DFT results

r2SCAN predicts that N at an interstitial site in cubic Sn₂Ni₂₀GeB₆ in Fm3̄m, #225 has a binding energy for single-N insertion of -1.70 eV, an excess volume of the cell with one added N atom over the pristine cell of 9.1 Å³ and a net spin moment change of the simulation cell after inserting one nitrogen atom of 0.00 μ_B.
r2SCAN gives Fe3Ir in Fm-3m a magnetic moment per atom of 2.40 μ_B/atom.